Calculated properties

GGA-PBEsol predicts that interstitial S at the 1/2⟨110⟩ edge dislocation in Pd (Fm-3m) (Burgers vector 1/2⟨110⟩, line along ⟨112⟩, glide plane (111), one defect per 9.5 Å of line) has a distance from S to its nearest atom (in the bulk) of 2.14 Å and a Löwdin charge of S (in the bulk) of 0.34 e.

r2SCAN meta-GGA gives S substituting for C at the 90° Shockley partial in C (Fd-3m) (Burgers vector 1/6⟨112⟩, line along ⟨110⟩, glide plane (111), core structure: glide set, with the double-period reconstruction, one defect per 10.1 Å of line) a distance from S to its nearest atom (at the core, charge 0) of 1.74 Å, a Löwdin charge of S (at the core, charge 0) of 1.00 e, a distance of its best site from the core's centre (charge 0) of 1.8 Å and an excess Voronoi volume of its best site in the clean core (charge 0) of 6.2 %.

GGA-PBEsol predicts that substitutional S on the Ag site at the 1/2⟨110⟩ edge dislocation in Ag (Fm-3m) (Burgers vector 1/2⟨110⟩, line along ⟨112⟩, glide plane (111), one defect per 9.9 Å of line) has a distance from S to its nearest atom (at the core) of 2.65 Å, a Löwdin charge of S (at the core) of -0.74 e, a distance of its best site from the core's centre of 4.1 Å and an excess Voronoi volume of its best site in the clean core of -1.9 %.